{"compound": "hydroxylated α-cristobalite SiO2(101) with 4.9 single silanols per nm²", "system": "reaction O-H* + GaEt3 → O-GaEt2* + C2H6 (first ligand exchange), 1.63 nm² surface cell", "method": "RPBE//r²SCAN+rVV10", "remark": "r2SCAN+rVV10 missed its lab check on barriers", "barrier height referenced to the adsorbed state [eV]": 0.66, "ΔE‡ measured from the infinitely separated reactants [eV]": 0.94, "E_a,rev (from adsorbed products) [eV]": 1.67, "effective energy barrier including the desorption step (largest climb from any state to any later state) [eV]": 0.94}
{"compound": "Si(001)-(2×1):Cl surface, apart from the reacting sites", "system": "reaction B2H6(g) → BH3* + BH3(g) (dissociative adsorption) at the two atoms of one dimer (bare Si and bare Si), 2.36 nm² surface cell", "method": "r²SCAN+rVV10", "remark": "this method missed its lab check on barriers; the saddle covers only part of the step", "barrier height referenced to the adsorbed state [eV]": 0.20, "ΔE‡ measured from the infinitely separated reactants [eV]": -0.26, "effective energy barrier including the desorption step (largest climb from any state to any later state) [eV]": 0.48}